Calculated properties

## LuAuGe (P6_3mc)
HSE results
theoretical E_gap: 0.0 eV

## ordered Ba0.5Sr0.5PbBr4 (Pmmm)
HSE results
theoretical E_gap: 3.5 eV

## SrCoO3 (R-3m)
HSE results
theoretical E_gap: 0.0 eV

## C24H24N6O8S2Zn (P-1)
HSE results
theoretical E_gap: 2.7 eV

## Fr2NaCmI6 (Fm-3m)
HSE results
theoretical E_gap: 4.2 eV

## Sr2Cu2O5 (Pbam)
HSE results
theoretical E_gap: 0.3 eV

## Hf5P2Te4 (R-3m)
HSE results
theoretical E_gap: 0.0 eV

## RbNpF5 (C2/c)
HSE results
theoretical E_gap: 4.1 eV

## Sc7Pd2Te2 (Imm2)
r²SCAN results
theoretical E_gap: 0.0 eV

## Na3TmBi2Se6 (C2/m)
HSE results
remark: 4f levels left out
theoretical E_gap: 2.3 eV

## CsYCuBr5 (C2/c)
HSE results
theoretical E_gap: 3.6 eV

## ScNi2Ag (P4/mmm)
r²SCAN results
theoretical E_gap: 0.0 eV